First-principles data

[r2SCAN+rVV10] hydrogenated amorphous silicon carbide (SiC:H) with 42% H (modelled as Si40C44H60), reaction Si-H + HBr → Si-Br + H2 of one molecule with one Si-H bond, at one 1.49 Å bond picked as typical, with the attacked Si bonded to 2 H and 2 C, and the leaving H to 1 Si, with the molecule beside it, before it reacts (remark: the glass is a bond-switching model): separation between the Si under attack and the departing H = 1.51 angstrom, Si(attacked)–Br(molecule) distance = 3.90 angstrom, distance between the Br of the molecule and the transferred H = 1.44 angstrom, d(H_leaving–H_transferred) = 1.75 angstrom
[r²SCAN] amorphous gallium-zinc oxide (5:1 Ga:Zn), Ga atom (bonded to 4 O; 3.25 Å from the defect) at an O vacancy holding one H (charge -1; as H on metal; the missing O was bonded to 3 Ga; nearest metals Ga at 1.6 Å, Ga at 1.7 Å, Ga at 2.2 Å, Ga at 3.2 Å and Ga at 3.3 Å) (remark: not checked against measurements; a learned potential made the glass; metals trap two of the electrons; without the cell's charged background, about 0.2 eV higher per unit of positive charge; with the core hole its sign may differ): Ga 1s BE shift (initial state only) vs. mean Ga BE of the defect-free film = -0.15 eV, Ga 1s binding energy shift without final-state effects, relative to the same atom in the absence of the defect = -0.08 eV
[HSE06 on r2SCAN geometries] Si (No. 227), La_i at the core of the undissociated screw dislocation, Burgers vector 1/2⟨110⟩, line along ⟨110⟩, core structure: glide set, reconstructed with a double period, one defect per 15.4 Å of line (remark: the same calculation in r2SCAN missed its lab check; the clean core has a lower form, which was corrected for): binding energy to the dislocation in charge state +1 (positive = attractive) = 3.41 eV, binding energy to the dislocation in charge state 0 (positive = attractive) = 3.37 eV
[optB88-vdW//rev-vdW-DF2] reaction Ir(cod)(Cp)* → Ir(cod)* + (Cp)* on Ir(111) precovered with 1.2 (Cp) per nm², 1.61 nm² cell, cod: 1,5-cyclooctadiene (remark: the same calculation in rev-vdW-DF2 missed its lab check on clean surfaces' barriers; any barrier to entering the layer is left out; DFT didn't follow the whole path): energy of the activated complex relative to the reactant in the gas phase = -0.13 eV
[LDA] layered hexagonal (held flat) Al0.75Sc0.25N with As on 4.17% of the anion sites, stress-free, one quasi-random Al36Sc12N46As2 cell (remark: not checked against measurements): lattice parameter a = 3.404 angstrom, c = 4.297 angstrom
[HSE06-D3(BJ)//r2SCAN+rVV10] α-cristobalite SiO2(101) with 4.9 F per nm², etch step (*O)SiF3 + F(g) → *O• + SiF4(g) (F• breaking the last Si-O back bond, from the Si side; once the site has reacted with 2 HF), 1.63 nm² cell (remark: not checked against measurements): E_ads of the reactant prior to reaction (more negative = stronger binding) = -0.04 eV, overall reaction energy, separated reactants to separated products = -0.53 eV, reaction energy with products still adsorbed, relative to the separated reactants = -0.88 eV, E_des(product) = 0.35 eV
[RPBE ΔSCF on r2SCAN+rVV10 geometries] bare Au(111) slab, Si atom (in ClH2Si; bonded to 2 H and Cl, and to Au of the surface) of the adsorbed product of the step SiH2Cl2 → SiH2Cl* + Cl*, coverage 0.86 per nm² (remark: not checked against measurements; the real surface's full reconstruction is left out; the product may have lower forms): E_B(Si 2p3/2) + Φ(adsorbate-free surface) − E_B(Si 2p3/2, Si bonded to 2 H and 2 Cl in SiH2Cl2 gas) = -3.64 eV
[r2SCAN with HSE06 band edges + a hydrogenic model with r2SCAN's band mass] Ga3AlP4 (P-43m), Te on P's site, an ordered alloy (remark: this method missed its lab check): (+/0) defect level above the top of the valence band = 2.25 eV, (+/0) defect level below the bottom of the conduction band = 0.04 eV
[rev-vdW-DF2//r2SCAN+rVV10] 4H-SiC(0001), with one H on each top Si atom, etch step (*C)3Si• + IF5(g) → (*C)3SiF + IF4(g) (the dangling bond taking F from IF5), 0.98 nm² cell (remark: not checked against measurements; on the hexagonally stacked one of this polytype's two terraces): E_ads = E(surface + reactant) − E(surface) − E(reactant) = -0.25 eV, overall reaction energy (isolated reactants to isolated products) = -2.66 eV, relative energy of the adsorbed product state (separated reactants = 0) = -2.99 eV, E_des of the gaseous product = 0.33 eV
[transition-state theory on RPBE with r2SCAN+rVV10's prefactor] a single Co adatom on Cu(111) with Pb in a quarter of its top layer (remark: not checked against measurements; the added element's arrangement is assumed; the prefactor is assumed, and may be tenfold off): exchange rate per path with a surface atom at 25 °C = 0.0073 s⁻¹, exchange rate per path with a surface atom at 100 °C = 6.3 s⁻¹, exchange rate per path with a surface atom at 250 °C = 14000 s⁻¹, exchange rate per path with a surface atom at 400 °C = 990000 s⁻¹
[rev-vdW-DF2] reaction MoO2(acac)2(g) + 6 SiH4(g) → Mo(s) + 10/3 CH3CCH(g) + 6 SiO(g) + 37/3 H2(g), acac: acetylacetonate (remark: this method missed its lab check, putting depositions too far uphill): electronic energy of reaction = 13.69 eV, Gibbs free energy of reaction at 200 °C and 1 bar partial pressure of each gas = 2.92 eV, Gibbs free energy of reaction at 300 °C and 1 bar partial pressure of each gas = 0.90 eV, Gibbs free energy of reaction at 400 °C and 1 bar partial pressure of each gas = -1.12 eV
[rev-vdW-DF2] WF6 adsorbate on a tetragonal WSi2(112) slab with Si termination and a pre-existing W adlayer of 18.5 atoms nm⁻², 1.24 nm² cell (remark: an adsorbed state may be short-lived; it may split as it lands; the layer is metastable): adsorbate net charge from Bader charge analysis = -1.93 e, adsorption-induced work function change = 0.69 eV, wavenumber of the stiffest harmonic adsorbate mode = 581 cm⁻¹
[HSE06] C_Si with additional H in the near-interface region of SiO2/4H-SiC(11-20), 0.9 Å into the 4H-SiC from interface 1 (remark: one site in one model; its depth differs with its charge): net spin moment of the cell at charge 0 = 1 Bohr magnetons, Hirshfeld spin moment of the C atom carrying the most spin, charge state 0 = 0.57 Bohr magnetons
[r2SCAN+rVV10 with HSE06 band edges] orthorhombic Sb2Se3, Li_i, in the growth that favours it most, with chemical potentials relative to the elements of -1.93 eV for Li (remark: a lower state may be missing; not checked against measurements): defect formation energy at the valence band maximum (q = +1) = -0.35 eV, formation energy (E_F = E_g/2) = 0.35 eV
[PBEsol on HSE06 geometries] tetragonal SrTiO3 (I4/mcm), Co on Ti's site, charge +1, spin 1, about C1 symmetry, nucleus: O with 1 Co at 1.76 Å, 1 Ti at 2.25 Å and 4 Sr at 2.68 to 2.81 Å, 1.76 Å from the atom with the most spin (remark: a lower, rearranged state exists; some of the distortion may be the host's own): isotropic part of the ¹⁷O hyperfine tensor = -6.37 MHz, ¹⁷O anisotropic hfi parameter (A∥ − a)/2 = 13.6 MHz, ¹⁷O C_Q = -3.99 MHz, net unpaired spin inside the atomic Voronoi polyhedron = 0.338 electrons
[r²SCAN] V_O + Cl near the interface of o-HfO2(100) on amorphous SiO2, 0.7 Å into the orthorhombic HfO2 from interface 1 (remark: one site in one model; a lower state of another sort isn't counted; not checked against measurements): binding energy (positive if bound) relative to a free Cl atom (Fermi level at the VBM of orthorhombic HfO2) = -0.10 eV, binding energy (positive if bound) relative to a free Cl atom (Fermi level at mid-gap of orthorhombic HfO2) = 2.35 eV
[r²SCAN] amorphous indium gallium zinc oxide with an atomic ratio of In:Ga:Zn = 3:2:1, Ga atom (bonded to 4 O; 3.22 Å from the defect) at interstitial H (charge -1; as a hydroxyl; nearest metals Zn at 2.4 Å, Zn at 2.6 Å, Ga at 2.7 Å, In at 2.7 Å and In at 3.0 Å) (remark: not checked against measurements; a learned potential made the glass; metals trap two of the electrons, and in HSE06 such forms are almost never as stable as charge +1; includes a lasting rearrangement of the glass; without the cell's charged background, about 0.2 eV higher per unit of positive charge; with the core hole its sign may differ): Ga 1s BE shift (initial state only) vs. mean Ga BE of the defect-free film = 0.25 eV, Ga 1s binding energy shift without final-state effects, relative to the same atom in the absence of the defect = -0.20 eV
[PW6B95-D3(BJ)//ωB97X-D3(BJ)] reactant complex of the gas-phase ligand exchange Rh(MeCp)(chd) + Al(CH3)3 → Rh(CH3)(chd) + Al(MeCp)(CH3)2, singlet; chd: 1,3-cyclohexadiene (remark: not checked against measurements): relative enthalpy ΔH at 298 K (isolated reactants taken as zero) = -35.3 kJ/mol
[r2SCAN+rVV10 on rescaled rev-vdW-DF2 geometries] Sc in place of one Ti atom 3.1 Å below the Si/Ti-terminated TiSi(210) surface, axes b < c < a (remark: the same calculation in rev-vdW-DF2 missed its lab check on pure metals): Sc-for-Ti substitution energy vs. solid scandium and titanium = 0.19 eV, segregation energy relative to the equivalent site 5.1 Å below the surface (negative if this site is favored) = -0.07 eV
[rev-vdW-DF2] incoming H atom adsorbed on Ru(10-15) with 14.8 H per nm² already on the surface, 1.35 nm² cell (remark: the layer has a lower arrangement that the search missed): adsorbate net charge from Bader charge analysis = -0.21 e, adsorption-induced work function change = -0.01 eV, wavenumber of the stiffest harmonic adsorbate mode = 1304 cm⁻¹
[rev-vdW-DF2] reaction Hf(cyclo[CCHCHCHCH])Cl3* → HfCl3* + cyclo[CCHCHCHCH]* on Si-terminated HfSi(210) (axes b < c < a) (remark: this method missed its lab check; an adsorbate's ring lies on the surface, and has nearly left its metal; the saddle has no imaginary mode on a rigid slab): activation barrier relative to the adsorbed reactant = 0.32 eV
[HSE06] rutile GeO2, Os_Ge, net spin 2 μB at charge 0 and 1 μB at charge -1: (0/-) defect level above the top of the valence band = 3.73 eV, (0/-) defect level below the bottom of the conduction band = 0.04 eV
[rev-vdW-DF2] incoming B atom adsorbed on Rh(111) with 23.5 B per nm² already on the surface, 1.57 nm² cell (remark: the surface itself rearranges; the layer has a lower arrangement that the search missed; the search may have missed a lower arrangement of the layer): adsorbate net charge from Bader charge analysis = -0.09 e, adsorption-induced work function change = -0.02 eV, wavenumber of the stiffest harmonic adsorbate mode = 991 cm⁻¹
[r²SCAN] regular near-interface Si–Si bond in SiO2/Si0.75Ge0.25(001) (Si0.75Ge0.25 pseudomorphic to Si), 1.5 Å into the Si0.75Ge0.25 from interface 1, total charge 0, reaction: Si-Si + HF → Si-F + H-Si (remark: one path at one site in one model; not checked against measurements): activation energy of the forward reaction = 0.11 eV, backward barrier = 1.81 eV, energy change of the reaction (products minus reactants) = -1.70 eV
[ωB97M-V/C-PCM//B3LYP-D4] aqueous cleavage of the Si-Ge bond of SiH-Ge at a corner of a ten-atom cage cut from silicon and capped with H, as on a (111) face, with Si elsewhere (a cluster model of SiGe) by HF, 3 further explicit waters, etchant at 1 mol/L, associative path (remark: this method missed its lab check; rough, as its top isn't a saddle; ωB97M-V's barriers for Ge and SiGe are far above those from measured etch rates): effective activation Gibbs energy at 25 °C (maximum rise above the lowest preceding minimum, reactants included) = 130.8 kJ/mol, log10 of the Eyring rate constant per bond (s⁻¹) at 25 °C and 1 M etchant = -10.1
[PBEsol on r2SCAN geometries] W (No. 229), Sc_W (remark: not checked against measurements): heat of solution of Sc from bulk scandium = 0.05 eV
[transition-state theory on rev-vdW-DF2//r2SCAN+rVV10] Ge(110) surface with each topmost Ge atom bonded to one H atom, etch step (*Ge)(*GeH)2Ge(NH2) + H2O(g) → (*Ge)(*GeH)Ge(NH2)(OH) + *GeH2 (H2O breaking the Ge-Ge chain bond), 1.36 nm² cell (remark: r2SCAN+rVV10 missed its lab check on barriers): log10 of the rate of passage through the TS in s⁻¹ per free site from the gas-phase reactant at 1 Torr and 25 °C = -28.8, log10 of the rate of passage through the TS in s⁻¹ per free site from the gas-phase reactant at 1 Torr and 250 °C = -15.8, log10 of the rate of passage through the TS in s⁻¹ per free site from the gas-phase reactant at 1 Torr and 600 °C = -8.8, base-10 logarithm of the first-order rate constant in s⁻¹ for reaction of the adsorbed reactant at 25 °C = -24.5, base-10 logarithm of the first-order rate constant in s⁻¹ for reaction of the adsorbed reactant at 250 °C = -9.5, base-10 logarithm of the first-order rate constant in s⁻¹ for reaction of the adsorbed reactant at 600 °C = -1.5
[r2SCAN+rVV10 with PBEsol's Born charges and ε∞] perovskite SrHfO3 with 2 Sn for Hf in 8 formula units, one quasi-random cell, stress-free, space group P21/m, pseudocubic axes a ≤ b ≤ c, single domain at 0 K and fixed strain (remark: not checked against measurements): large-signal permittivity along a over ±1 MV/cm = 24.6, P_ind along a at 1 MV/cm = 2.09 μC/cm2, energy-storage density W at E = 1 MV/cm (E ∥ a) = 1.04 J/cm³
[DD-PBE0 on HSE06 geometries] monoclinic ZrO2 (P21/c), N on O's site next to Y on Zr's site, charge +3, spin 1/2, on the O site with 3 Zr at a mean 2.09 Å, about C1 symmetry, nucleus: Zr with 7 O at 2.02 to 2.31 Å and 1 N at 2.62 Å, 2.62 Å from the atom with the most spin (remark: the isotropic part lacks core polarization): ⁹¹Zr anisotropic hyperfine coupling constant b (A∥ = a + 2b) = -1.09 MHz
[rev-vdW-DF2] the transition state for diffusion of S into the Si-terminated CoSi2(111) surface, 2.0 S atoms/nm², between its most stable site on the surface and that up to 2.58 Å deep (remark: the saddle leads to a state with a displaced host atom): S height above the topmost atoms of the clean surface = -1.66 angstrom, shortest S–Si distance = 2.14 angstrom, shortest S–Co distance = 2.16 angstrom, Bader charge on S = -1.12 e
[ωB97M-V//ωB97X-D3(BJ)] gaseous ScCp2(SiH3), name: bis(cyclopentadienyl)(silyl)scandium: silicon 3p content of the orbital vacated by vertical electron removal = 56 %, scandium 3d content of the orbital vacated by vertical electron removal = 16 %, hydrogen 1s content of the orbital vacated by vertical electron removal = 10 %, silicon 3s content of the orbital vacated by vertical electron removal = 6 %, scandium 4s content of the orbital vacated by vertical electron removal = 5 %, root-mean-square (RMS) radius of the orbital from which the electron is removed in vertical ionization = 1.8 angstrom
[harmonic transition-state theory on rev-vdW-DF2] bond-breaking step that turns adsorbed Hf(NH2)F2 into adsorbed Hf(NH)F2 plus hydrogen adatom on Hf/N-terminated HfN(100) (remark: this method missed its lab check on barriers; the barrier may be too low, as DFT didn't follow the whole path): log10(k_1/s⁻¹), forward step, T = 200 °C = 5.7, log10(k_1/s⁻¹), forward step, T = 300 °C = 7.0, log10(k_1/s⁻¹), forward step, T = 400 °C = 7.9, log10 of the reverse rate constant in s⁻¹ at 300 °C, per site at unit coverages = 3.6